Computed values

[r²SCAN] amorphous oxide with a metal composition of In:Ga:Zn = 1:3:6, O atom (bonded to 2 Ga and 1 Zn; 2.94 Å from the defect) at an O vacancy (charge +2; the missing O was bonded to 1 Ga and 3 Zn; nearest metals Zn at 2.0 Å, Zn at 2.1 Å, Zn at 2.1 Å, Ga at 2.5 Å and Zn at 3.2 Å) (remark: not checked against measurements; a learned potential made the glass; without the cell's charged background, about 0.2 eV higher per unit of positive charge; with the core hole its sign may differ): initial-state O 1s binding-energy shift (relative to its element's mean in the defect-free film) = 0.47 eV, initial-state O 1s binding-energy shift (relative to the same atom without the defect) = 0.17 eV
[r²SCAN] CdTe [F-43m], Cd vacancy at the Cd core of the 30° Shockley partial, Burgers vector 1/6⟨112⟩, line along ⟨110⟩, glide plane (111), core structure: glide set, unreconstructed, one defect per 18.5 Å of line (remark: not checked against measurements): transition level above the bulk valence band (0/-1, in the bulk) = 0.14 eV, transition level above the bulk valence band (-1/-2, in the bulk) = 0.30 eV
[ωB97M-V/SMD//B3LYP-D4] the aqueous oxidation of the Si-Si bond of SiH-Si at a corner of a ten-atom cage cut from silicon and capped with H, as on a (111) face (a cluster model of silicon) by H2SO5, 3 further explicit waters, etchant at 1 mol/L, its parts already together, one-step oxidation (remark: this method missed its lab check; the change with temperature is unreliable): Gibbs energy barrier at 80 °C (largest rise from the reactants or any minimum reached first) = 152.4 kJ/mol, log10 of the Eyring rate per bond in s⁻¹ (80 °C, 1 mol/L of preassociated etchant) = -9.7, Gibbs energy barrier at 130 °C (largest rise from the reactants or any minimum reached first) = 162.0 kJ/mol, log10 of the Eyring rate per bond in s⁻¹ (130 °C, 1 mol/L of preassociated etchant) = -8.1
[r2SCAN on r2SCAN+rVV10 geometries] bare Ru(0001), Si atom (bonded to 3 O and C) of intact adsorbed (3-aminopropyl)triethoxysilane, coverage 0.63 per nm²: Bader charge of Si (ground state) = 3.08 e, Bader charge of Si (with the core hole, counting its charge) = 2.87 e, adsorbate's gain of Bader electrons with the core hole (which overstates the charge transfer) = 0.50
[r2SCAN+rVV10] α-cristobalite SiO2(101) with 4.9 single silanols per nm², band of the O-H stretch of weakly hydrogen-bonded OH bonded to Si (the higher in wavenumber of 2 such; 2 modes per cell) at the reacting site before the step O-H* + Si(nPr)(OMe)3 → O-Si(OMe)3* + C3H8, 1.6 nm² cell: mean length of the stretching bonds = 0.964 Å, Cartesian force constant between the bond's two atoms (along the bond) = 48.9 eV/Å², hydrogen-bond length from H to O = 2.55 Å
[RPBE//rev-vdW-DF2] AlH2(N(CH3)3) adsorbed on Al-terminated NiAl(100) (remark: the same calculation in rev-vdW-DF2 missed its lab check): formation energy (against Al(s), CH4(g), NH3(g) and H2(g)) = 1.87 eV
[r2SCAN on HSE06 geometries] α-alumina [R-3c, no. 167], C_Al-Ga_Al associate, charge +2, spin 1/2, about C1 symmetry, nucleus: C with 3 O at 1.28 to 1.30 Å, part of the defect, 2.87 Å from the atom with the most spin (remark: in a test radical the isotropic part was over 25% off the all-electron value): isotropic ¹³C hyperfine coupling a = -0.01 MHz, axial ¹³C hyperfine coupling b (A∥ = a + 2b) = 0.70 MHz
[HSE06-D3(BJ) on r2SCAN+rVV10 geometries] parallel bilayer of CdI2-type ZnBr2 on ZrSe2 midway between AbC AbC and AbC BcA stacking, registry given bottom first, anions in caps, strained to a shared lattice constant a (remark: not checked against measurements): electrostatic potential step (vacuum above minus below) = 69.4 mV
[ωB97X-D3(BJ)] transition state for the gas-phase protolysis reaction Ta(CH₃)₃Cl₂ + HBr → Ta(CH₃)₃BrCl + HCl, singlet reaction channel: magnitude of the imaginary frequency = 244 cm-1, total Hirshfeld charge on the first reactant's atoms = 0.01 e
[rev-vdW-DF2] monolayer MoS2 on a polar monolayer of CuInP2S6, 2×2 on 1×1 cells, the polar layer strained to fit, the polar layer's dipole towards MoS2, which lies on its side with the Cu (remark: not checked against measurements; this method probably binds layers somewhat too strongly): interlayer binding energy = 18.08 meV/Å²
[r2SCAN+rVV10] anatase-phase TiO₂ with 1 Ti replaced by Gd and 1 O replaced by F in a cell of 8 formula units, most stable configuration found, fully relaxed cell, Cm symmetry, parent anatase axes a ≤ b (remark: this method missed its lab check; the cell is polar, so this may be a frozen ferroelectric's response): soft-mode share of the ionic permittivity along c = 0.31
[LAK on r2SCAN geometries] indium zinc oxide (amorphous, 1 In per 1 Zn), O atom (bonded to 2 In and 1 Zn; 2.92 Å from the defect) at an O vacancy holding one H (charge +1; as H on metal; the missing O was bonded to 2 In and 2 Zn; nearest metals Zn at 1.9 Å, In at 2.1 Å, In at 2.2 Å, Zn at 2.3 Å and Zn at 3.0 Å) (remark: such values missed their lab check; a learned potential made the glass): quadrupole coupling C_Q of ¹⁷O = 3.78 MHz
[PBEsol on HSE06 geometries] rutile GeO2 [P42/mnm], Cu on Ge's site, charge -2, spin 1/2, about C2h symmetry, nucleus: O with 2 Ge at 1.82 to 1.83 Å and 1 Cu at 1.95 Å, 1.95 Å from the atom with the most spin, mean of 2 alike: isotropic ¹⁷O hyperfine coupling a = -56.3 MHz, axial ¹⁷O hyperfine coupling b (A∥ = a + 2b) = -15.6 MHz, quadrupole coupling eQVzz/h of ¹⁷O = 7.62 MHz, net spin on the atom (in its Voronoi cell) = 0.092 electrons
[HSE06 on r2SCAN geometries] AlN (aluminum nitride) [P6₃mc, no. 186], magnesium on the aluminum site at the undissociated basal-plane screw dislocation, Burgers vector 1/3⟨11-20⟩, line along ⟨11-20⟩, core structure: shuffle set, in the middle of a six-membered ring, one defect per 12.4 Å of line (remark: not checked against measurements): most stable charge state (at the core, Fermi level at mid-gap) = -1 e, most stable charge state (in the bulk, Fermi level at mid-gap) = -1 e, transition level above the bulk valence band (+1/0, at the core) = 0.62 eV, transition level above the bulk valence band (0/-1, at the core) = 1.16 eV, transition level above the bulk valence band (0/-1, in the bulk) = 0.61 eV
[r²SCAN] O diffusion along the Σ27 (115)[1-10] symmetric tilt grain boundary in fcc Cu (remark: this method missed its lab check): migration barrier of the interstitial O (along [1-10]) = 0.39 eV, migration barrier of the interstitial O (along [55-2]) = 1.27 eV
[HSE06-D3(BJ)//r2SCAN+rVV10] β-phase Si₃N₄(0001) at coverages of 6.0 NH₂ nm⁻² and 6.0 NH nm⁻², reaction N-SiH(NH2)(NMe2)* + NH3 → N-SiH(NH2)2* + HNMe2 (co-reactant's ligand exchange; following N-H* + SiH(NMe2)3 → N-SiH(NMe2)2* + HNMe2 and then N-SiH(NMe2)2* + NH3 → N-SiH(NH2)(NMe2)* + HNMe2; the grafted Si is bonded to one NH of the surface), simulation cell of area 1.50 nm²: calculated gap of the thin slab with its surface states (before the step) = 4.22 eV, highest occupied level of the slab (before the step, relative to vacuum) = -5.04 eV, lowest unoccupied level of the slab (before the step, relative to vacuum) = -0.81 eV, calculated gap of the thin slab with its surface states (after the step, with any gaseous product gone) = 4.09 eV, highest occupied level of the slab (after the step, with any gaseous product gone, relative to vacuum) = -4.80 eV, lowest unoccupied level of the slab (after the step, with any gaseous product gone, relative to vacuum) = -0.71 eV
[LDA on PBEsol geometries] TiSi₂ (titanium disilicide) [Fddd, no. 70], random distribution of S on the Si sublattice, 18% of Si sites, equivalent to 11.9 per 100 total lattice sites: density of states at the Fermi level = 0.40 states/(eV atom)
[HSE06 on r2SCAN geometries] amorphous oxide with a metal composition of In:Ga:Zn = 2:3:1, O atom (bonded to 4 In; 3.87 Å from the defect) at an O vacancy (charge 0; the missing O was bonded to 2 In, 1 Ga and 1 Zn; nearest metals Zn at 1.4 Å, In at 1.8 Å, In at 2.3 Å, Ga at 2.7 Å and Ga at 3.8 Å) (remark: such values missed their lab check; a learned potential made the glass; the sign means little, as η is near 1): quadrupole coupling C_Q of ¹⁷O = 2.89 MHz
[r2SCAN on HSE06 geometries] HfO₂ (hafnium oxide) [Pca2₁, no. 29], Ti_Hf-Zr_Hf associate, charge +1, spin 1/2, about C1 symmetry, nucleus: O with 2 Hf at 2.14 to 2.26 Å, 1 Ti at 2.15 Å and 1 O at 2.30 Å, with the most spin (remark: a lower, rearranged state exists; the electron may be partly the host's own): quadrupole coupling eQVzz/h of ¹⁷O = -8.44 MHz, net spin on the atom (in its Voronoi cell) = 0.566 electrons
[RPBE on r2SCAN geometries] Pd₂Si (palladium silicide) [P-62m, no. 189], Ca_Si, most favorable crystallographically distinct site (remark: not checked against measurements): solution energy (against bulk Ca and bulk Si) = 0.82 eV
[r2SCAN+rVV10 on rev-vdW-DF2 geometries] adsorbate-free wurtzite-structure ZnO(10-10), ordered monolayer of the thiol C11H24OS (R-SH → RS* + H*, R = 11-hydroxyundecyl, H* on a surface anion), 2.98 molecules/nm², 1 per cell (remark: not checked against measurements): reaction energy per molecule (from the uncoated surface and the gas, negative if favourable) = -2.99 eV
[r²SCAN] HfZrO₄ (HZO) [P-1, no. 2], Br_O, ordered alloy, 2i site coordinated by 1 Hf, 2 Zr and 1 O, mean distance 2.20 Å: distance from the Br atom to its nearest neighbour, O (charge +3) = 2.02 Å, displacement of the Br atom from the lattice site (charge +3) = 1.50 Å
[r2SCAN molecular dynamics] InGaZnO₄ (IGZO), O primary knock-on atom (PKA), layered Ga/Zn-ordered phase, axes b < a < c, first shell 2 Ga and 2 Zn, N = 182, 0 K, initial velocity along [0.39 -1 -0.17], 62° from the nearest neighbour bond, O atom 4.2 Å along the track at 0.5 Å impact parameter (remark: may be off, as a trajectory didn't conserve energy well): farthest excursion of the struck atom (after a recoil of 14.3 eV) = 4.03 Å
[RPBE] V adatom on Au(111) (remark: the same calculation in r2SCAN+rVV10 missed its lab check on barriers): hopping diffusion barrier in the easiest direction = 0.023 eV, barrier for exchange with a surface atom = 0.245 eV